| Crystal | Case | Method | Remark | Shortest N(adsorbate)-In(surface) bond length [Å] | Shortest In(adsorbate)-O(surface) bond length [Å] | Shortest H-bond distance r(H···N), surface O-H donor [Å] | Maximum change in In–N bond length upon adsorption [Å] | Maximum change in C–N bond length upon adsorption [Å] | Maximum change in C–H bond length upon adsorption [Å] |
|---|---|---|---|---|---|---|---|---|---|
| In(NMe2)3 adsorbed on hydroxylated bixbyite In2O3(111), with 3.4 bridging OH per nm² | molecularly adsorbed at 0.56 per nm² | r2SCAN+rVV10 | at best metastable, as a reacted form is lower in r2SCAN+rVV10; a bond of the surface opens | 2.32 | 2.21 | 1.65 | 0.188 | 0.020 | -0.014 |